Simulation summary

Compound & Space group & System & Functional & Remark & Result \\
\hline
InGaZnO4 & P2/m & Ga and Zn ordered in rows & r2SCAN & - & phonon ω_max (168-site supercell, no LO/TO splitting) 697 cm-1 \\
V_S near the h-BN/1L-MoS2 interface & - & 1.5 Å inside the 1L-MoS2 from interface 2, site with 3 bonds to Mo & r2SCAN+rVV10 & one site in one model; includes a wider rearrangement of the stack; not converged with the cell's size; a broken-symmetry spin state; the same calculation in HSE06 missed its lab check & ε(0/-1) − E_VBM (monolayer MoS2) 1.36 eV \\
In-Ga-O in the amorphous phase (In:Ga at. ratio 1:1) & - & Ga atom (neighbours O at 1.90, 1.92, 1.94 and 1.97 Å; H at 1.68 Å; nearest metal Ga at 3.11 Å; 1.68 Å from the defect) at an O vacancy holding two H (charge 0; as two H on metals; the missing O was bonded to 1 In and 2 Ga; nearest metals Ga at 1.8 Å, In at 2.1 Å, Ga at 2.9 Å, Ga at 3.0 Å and Ga at 3.3 Å) & r2SCAN & such values missed their lab check; a learned potential made the glass; includes a lasting rearrangement of the glass & ⁷¹Ga quadrupolar coupling constant C_Q 23.4 MHz; asymmetry parameter η of the electric field gradient tensor 0.58 \\
wurtzite beryllia & - & interstitial H, charge state +1, free-carrier scattering neglected, defect concentration 1 × 10²⁰ cm⁻³ & HSE06 (partly with r2SCAN force constants) + T-matrix and Boltzmann transport & the same calculation in r2SCAN missed its lab check on dopants that give free carriers; the defect's scattering is probably a little low; rough, as an atom is too loosely held to be harmonic & avg. phonon-defect relaxation rate 1/τ_def (f = 3 THz) 12 ns⁻¹; avg. phonon-defect relaxation rate 1/τ_def (f = 4 THz) 150 ns⁻¹; avg. phonon-defect relaxation rate 1/τ_def (f = 6 THz) 160 ns⁻¹; avg. phonon-defect relaxation rate 1/τ_def (f = 8 THz) 57 ns⁻¹; avg. phonon-defect relaxation rate 1/τ_def (f = 12 THz) 82 ns⁻¹; avg. phonon-defect relaxation rate 1/τ_def (f = 16 THz) 130 ns⁻¹ \\
model SiOCH: methylated a-SiO2, 2.8 Si-CH3 nm⁻², 1.4 OH nm⁻² & - & reaction [C4H12NSi]* + Ru(chd)(CO)3 → [C4H12NSi]Ru(chd)(CO)2* + CO (Ru(chd)(CO)3 = tricarbonyl(1,3-cyclohexadiene)ruthenium) at a full inhibitor layer of bis(dimethylamino)dimethylsilane (bound by SiMe2(NMe2)2 + H* → SiC4H12N* + C2H7N; 0.7 per nm²), 10 Pa gas pressure, 1.45 nm² cell & transition-state theory on r2SCAN+rVV10 & not checked against measurements; an unconfirmed saddle; one patch of a glass that a learned potential made; the slab may have a lower form; with estimated vibrations & Arrhenius activation energy Ea with the adsorbed state as initial state, T = 250 °C 1.88 eV; log10 of the attempt frequency for reaction from the adsorbed state in s⁻¹ at 250 °C 12.7; common logarithm of the forward reaction rate coefficient (per second, from the adsorbed state) at 250 °C -5.4; lg(k_rev/s⁻¹), T = 250 °C 6.4; log10 of the reactive sticking probability at 250 °C -18.5 \\
RuF⁻ formation by electron attachment to gas-phase RuF2 with loss of a neutral fluorine atom & - & - & B2GP-PLYP-D3(BJ)//ωB97X-D3(BJ) & not checked against measurements & thermodynamic threshold (T = 0 K) 3.86 eV \\
amorphous HfO2 with 6.7 OH per nm² & - & reaction O-H* + Hf(MeCp)2Me(OMe) → O-Hf(MeCp)2(OMe)* + CH4 (Hf(MeCp)2Me(OMe) = methoxo(methyl)bis(methylcyclopentadienyl)hafnium) at a full inhibitor layer of butanethiol (bound by BuSH + OH* → C4H9S* + H2O; 3.3 per nm²), 1.19 nm² cell, gas at 10 Pa & transition-state theory on optB88-vdW//r2SCAN+rVV10 & not checked against measurements; a surface atom is drawn up, over an unknown barrier; an unconfirmed saddle; one patch of a glass that a learned potential made; with estimated vibrations & common logarithm of the forward reaction rate coefficient (per second, from the adsorbed state) at 250 °C -15.1 \\
Ga-Zn-O in the amorphous phase (Ga:Zn at. ratio 1:5) & - & 10 O atoms (those within 4 Å of the defect) at an O vacancy holding one H (charge +1; as H on metal; the missing O was bonded to 4 Zn; nearest metals Zn at 1.7 Å, Zn at 2.1 Å, Zn at 2.8 Å, Zn at 3.2 Å and Zn at 3.6 Å) & r2SCAN & not checked against measurements; a learned potential made the glass; includes a lasting rearrangement of the glass; without the cell's charged background, about 0.2 eV higher per unit of positive charge & initial-state contribution to the mean oxygen 1s binding-energy shift from the same atoms in the absence of the defect 0.13 eV \\
Ru substituting for Al at the Σ3 (111)[1-10] symmetric tilt grain boundary in NiAl with the CsCl structure & - & one solute per 0.57 nm² of boundary area & PBEsol & not checked against measurements & Rice-Wang strengthening energy per solute atom (positive = strengthening, negative = embrittling), solute left at its as-cleaved site 1.18 eV \\
amorphous mixed oxide of indium, gallium and zinc in the atomic proportions 3:1:1 & - & Zn atom (bonded to 4 O; 3.49 Å from the defect) at an O vacancy (charge +2; the missing O was bonded to 1 In and 3 Zn; nearest metals Zn at 2.2 Å, Zn at 2.6 Å, In at 2.7 Å, Zn at 2.7 Å and Zn at 3.3 Å) & LAK on r2SCAN geometries & such values missed their lab check; a learned potential made the glass & ⁶⁷Zn quadrupole coupling C_Q (eQV_zz/h) 38.5 MHz \\
reaction Ru(cymene)(tmm)(g) + 14 O2(g) → Ru(s) + 14 CO2(g) + 10 H2(g) & - & cymene: p-cymene, tmm: trimethylenemethane & ωB97M(2) with measured sublimation enthalpies & the same calculation in ωB97M-V missed its lab check & reaction enthalpy ΔH at T = 298 K -57.23 eV \\
bare Ge(100), with buckled dimers (p(2×2)) & - & intact adsorbed MeOH, coverage 0.78 per nm² & r2SCAN on r2SCAN+rVV10 geometries & - & adsorption-induced vacuum level shift ΔE_vac (relative to the surface without adsorbate) -0.51 eV \\
S at the Σ11 (113) symmetric tilt grain boundary about [1-10] in bcc Mo & - & one solute per 0.99 nm² of boundary area & PBEsol & the same calculation in r2SCAN missed its lab check & ΔE_seg for the most stable segregation site, bulk Mo substitutional reference (negative = attractive) -2.47 eV \\
the gas-phase protolysis Al(CH3)2Cl + HI → Al(CH3)2I + HCl & - & - & transition-state theory with Eckart tunneling on ωB97M-V//ωB97X-D3(BJ) & this method missed its lab check on rates & log10 of the fraction of collisions leading to reaction at 100 °C (high-pressure limit) -5.1; log10 of the fraction of collisions leading to reaction at 200 °C (high-pressure limit) -4.8; log10 of the fraction of collisions leading to reaction at 300 °C (high-pressure limit) -4.6; log10 of the fraction of collisions leading to reaction at 400 °C (high-pressure limit) -4.5 \\
gas-phase reaction Si(vinyl)4 → Si(vinyl)3 + vinyl & - & - & a collision-limit estimate on PBE0-D3(BJ) & not checked against measurements & maximum possible log10 k∞ at 200 °C, k∞ in s⁻¹ -22.0; maximum possible log10 k∞ at 300 °C, k∞ in s⁻¹ -14.8; maximum possible log10 k∞ at 400 °C, k∞ in s⁻¹ -9.7 \\
an isolated pair of neutral Sn and Te atoms & - & lowest electronic state found & scalar-relativistic r2SCAN & - & E_HOMO at R = 0.35 Å -6.44 eV; E_HOMO at R = 0.4 Å -6.44 eV; E_HOMO at R = 0.45 Å -5.70 eV; E_HOMO at R = 0.5 Å -5.59 eV; E_HOMO at R = 0.6 Å -4.80 eV; E_HOMO at R = 0.7 Å -3.46 eV \\
reaction Al(C2H5)3* → Al(C2H5)2* + C2H5* on Al-terminated θ-CuAl2(001) precovered with 1.1 dmap per nm² & - & 1.83 nm² cell, dmap: 1-dimethylamino-2-propoxide & r2SCAN+rVV10//rev-vdW-DF2 & the same calculation in rev-vdW-DF2 missed its lab check on clean surfaces' barriers; it may split as it lands; the saddle has no imaginary mode on a rigid slab; the saddle is mainly another motion than the bond's breaking & activation energy (Ea) relative to the adsorbed reactant state 0.17 eV \\
TiCl4 on GaAs(110) where each outermost Ga holds one OH and each outermost As holds one H & - & molecular adsorption, coverage 0.74 nm⁻² & ωB97M-V//r2SCAN+rVV10 & not checked against measurements; the surface is metastable, as it has a lower form; at best metastable, as a reacted form is lower in r2SCAN+rVV10 & E_ads (negative for stable adsorption) -1.18 eV \\
Mg-doped polar orthorhombic HfO2 (Pca2₁) with Mg on 3.12% of cation sites and charge-compensating vacancies on 1.56% of O sites & - & ε = -1% (biaxial), (001) film, Hf31MgO63 SQS supercell, uniform P reversal, spacer and polar layers trading places & r2SCAN & not checked against measurements & ferroelectric switching barrier 78.1 meV per formula unit; reaction energy of polarization switching, E_final − E_initial, without dopant rearrangement 20.8 meV per formula unit; Ps = ΔP/2 along the c axis 52.4 μC cm⁻² \\
reaction IrCl(CO)3* + Si* → Ir(CO)3* + SiCl* on Si-terminated IrSi(011) (axes b < a < c) & - & - & harmonic transition-state theory on RPBE//rev-vdW-DF2 & - & log10 of the forward reaction rate per site in s⁻¹ at unit coverages and 200 °C 4.1; log10 of the forward reaction rate per site in s⁻¹ at unit coverages and 300 °C 5.6; log10 of the forward reaction rate per site in s⁻¹ at unit coverages and 400 °C 6.7; 300 °C reverse rate constant per site at unit coverages, log10(k/s⁻¹) 1.1 \\
wet-etch step in which aqueous OH⁻ cleaves the SiC or SiCO model cluster Si(OH)3-C(SiH3)3 at the Si-C bond & - & microsolvated by 3 extra waters, 1 mol/L etchant, associative route & ωB97M-V/SMD//B3LYP-D4 & this method missed its lab check & Gibbs free energy of association of the separated reactants into the reactant complex at 25 °C -19.4 kJ mol⁻¹; Gibbs free energy of the first transition state (Si-O bond formation) relative to the separated reactants at 25 °C 37.0 kJ mol⁻¹; ΔG of the adduct intermediate with respect to the separate reactants at 25 °C 13.8 kJ mol⁻¹; Gibbs energy of the Si–C cleavage/H-transfer transition state (TS2) at 25 °C measured from the reactants at infinite separation 44.0 kJ mol⁻¹; Gibbs free energy of the product complex relative to the separated reactants at 25 °C -82.3 kJ mol⁻¹ \\
restructured clean β-Si3N4(0001) after N-to-F exchange of 4.0 N nm⁻² at 3 F per N removed & - & reaction N(surface) + 3 HF(g) → 3 F(surface) + NH3(g), in-plane supercell area: 1.50 nm2 & HSE06//r2SCAN+rVV10 & not checked against measurements; a rebuilt layer, which a real surface needn't reach; its edge-sharing tetrahedra may be unusually reactive & cumulative average reaction energy up to this coverage, starting from zero -6.25 eV; incremental reaction energy, averaged from 2.7 per nm² up to this coverage -4.22 eV \\
Si(100)-(2×1), with one H on each dimer atom & - & reaction Si-H* + HfCp(NMe2)3 → Si-Hf(C5H5)(NMe2)2* + HNMe2 (HfCp(NMe2)3 = (cyclopentadienyl)tris(dimethylamido)hafnium), 1.18 nm² cell & r2SCAN+rVV10 & - & Hf-Si distance of the bond formed in the reaction, in the product geometry 2.82 Å \\
cleavage of the MnH(CO)–CO bond in gas-phase MnH(CO)2 & - & - & ωB97M-V//ωB97X-D3(BJ) & not checked against measurements; a ground state's spin is unsure & BDE(0 K) 0.61 eV \\
HF-assisted oxidation by H2O2 in water of the Si-Ge bond in a Si(GeH3)(OH)2-GeH3 cluster representing SiGe & - & 3 more explicit waters, c(etchant) = 1 mol/L, etchant preassembled, oxidation in multiple steps & ωB97M-V/C-PCM//B3LYP-D4 & this method missed its lab check; ωB97M-V's barriers for Ge and SiGe are far above those from measured etch rates & largest free energy barrier at 25 °C measured from the reactants or any preceding minimum 85.7 kJ mol⁻¹; common logarithm of the transition-state theory (TST) rate per bond per second with 1 molar pre-associated etchant at 25 °C -2.2 \\
gas-phase reaction MoOCl → MoCl + O & - & - & ωB97M(2)//PBE0-D3(BJ) & not checked against measurements & 298 K enthalpy of reaction 633.6 kJ mol⁻¹ \\
a 5-atom W cluster on Cu(100) & - & lowest form found, unreacted with the surface & RPBE & the same calculation in r2SCAN+rVV10 missed its lab check; rests on an intact structure that is metastable against reacting with the surface & energy per atom to break the cluster up completely into isolated adatoms on the surface 2.48 eV; dissociation energy for loss of one atom as an isolated adatom 2.86 eV; E_form per atom (vs. bulk metal) 2.20 eV; energy released per atom on forming the adsorbed cluster from free gas-phase atoms (positive if exothermic) 5.46 eV; ΔE of fission into supported clusters of size 3 and 2 3.03 eV \\
antipolar orthorhombic (Pbca) ZrO2 with Ge on 6.25% of the cation sites, with the dopants filling adjacent cation planes in turn, normal to the polar phase's c axis & - & σ = 0, Zr30Ge2O64 supercell & r2SCAN+rVV10 & not checked against measurements & shortest edge length of the pseudo-cubic unit cell 5.016 Å; intermediate axis length of the pseudocubic unit cell 5.069 Å; longest pseudocubic axis 5.237 Å \\
isolated S⁰–Cs⁰ atom pair & - & lowest-lying state found, classical elastic scattering, repulsive part of the interaction, vs. relative kinetic energy & scalar-relativistic CCSD(T) & not checked against measurements & momentum transfer cross-section σmt at a collision energy of 100 eV 4.83 Å²; momentum transfer cross-section σmt at a collision energy of 300 eV 2.85 Å²; momentum transfer cross-section σmt at a collision energy of 1000 eV 1.39 Å² \\
TiO2 (anatase, clean (101) surface) & - & reaction HfCl3* → HfCl2* + Cl* (further dissociation; following HfCl4 → HfCl3* + Cl*; the grafted Hf is bonded to three O of the surface), 1.16 nm² simulation cell & ωB97M-V//r2SCAN+rVV10 & not checked against measurements & energy of reaction 0.10 eV; ΔEr to the product at the lowest-energy site found -0.09 eV \\
2,2,6,6-tetramethyl-3,5-heptanedione (enol) adsorbed on Si0.5Ge0.5(100)-(2×1), with one H on each dimer atom & - & molecular adsorption, coverage 0.41 nm⁻² & HSE06-D3//r2SCAN+rVV10 & not checked against measurements; one random arrangement of the alloy; at best metastable, as a reacted form is lower in r2SCAN+rVV10 & E_ads (negative for stable adsorption) -0.64 eV \\
L10 CuAu & P4/mmm & - & r2SCAN + SOC & not checked against measurements; the lattice has imaginary phonons at 295 K in one or more functionals & specific Sharvin conductance, (001) plane 0.860 ×10¹⁵ S/m²; specific Sharvin conductance, (100) plane 0.947 ×10¹⁵ S/m²; specific Sharvin conductance, (110) plane 0.898 ×10¹⁵ S/m²; specific Sharvin conductance, (101) plane 0.881 ×10¹⁵ S/m²; specific Sharvin conductance, (111) plane 0.924 ×10¹⁵ S/m²; ⟨G/A⟩ in the ballistic limit, averaged over all plane normals 0.906 ×10¹⁵ S/m² \\